DFT results

| Formula | Case | Functional | Remark | log10 of the forward rate constant from the adsorbed state (s⁻¹) at 250 °C |
|---|---|---|---|---|
| amorphous SiO2 with 4.1 OH per nm² | reaction Mo(MeCp)(CO)2(NO) → Mo(MeCp)(CO)(NO)* + CO (Mo(MeCp)(CO)2(NO) = dicarbonyl(methylcyclopentadienyl)(nitrosyl)molybdenum) at a full inhibitor layer of (dimethylamino)trimethylsilane (bound by SiMe3(NMe2) + H* → SiC3H9* + C2H7N; 2.8 per nm²), less one molecule per cell,, 1.45 nm² cell, gas at 10 Pa | transition-state theory on rev-vdW-DF2//r²SCAN+rVV10 | not checked against measurements; an unconfirmed saddle; one patch of a glass that a learned potential made; the slab has a lower form; with estimated vibrations | -5.7 |
| bare W(110) surface | reaction Mo(cht)(CO)3 → C10H7MoO3* + H* (by C-H scission; Mo(cht)(CO)3 = tricarbonyl(cycloheptatriene)molybdenum) at a full inhibitor layer of butylphosphonic acid (bound by BuPO3H2 → PC4H10O3* + ½ H2; 5.4 per nm²), 1.48 nm² surface unit cell, gas-phase pressure of 10 Pa | transition-state theory on optB88-vdW//r²SCAN+rVV10 | not checked against measurements; a surface atom is drawn up, over an unknown barrier; from a constrained structure, not a true saddle; the inhibitors move aside, over an unknown barrier; with estimated vibrations | -80.3 |
| bare Ru(10-10) surface | reaction MoOCl4 → MoCl4* + O*, 0.92 nm² surface unit cell, gas-phase pressure of 10 Pa | transition-state theory on rev-vdW-DF2//r²SCAN+rVV10 | this method missed its lab check on sticking probabilities; a bond of the adsorbed molecule is much longer than in the gas; a higher saddle may lie on the way; its electronic state is in doubt; r2SCAN+rVV10's magnetism here may be an artefact; with estimated vibrations | 7.6 |
| amorphous HfO2 with 6.7 OH/nm² | reaction O-H* + Hf(NMe2)4 → O-Hf(NMe2)3* + HNMe2 (Hf(NMe2)4 = tetrakis(dimethylamido)hafnium) at a full inhibitor layer of p-toluidine (bound by toluidine + OH* → C7H8N* + H2O; 4.2 per nm²), less one molecule per cell,, 1.19 nm² surface unit cell, gas-phase pressure of 10 Pa | transition-state theory on HSE06-D3(BJ)//r²SCAN+rVV10 | not checked against measurements; from a constrained structure, not a true saddle; one patch of a glass that a learned potential made; with estimated vibrations | -19.1 |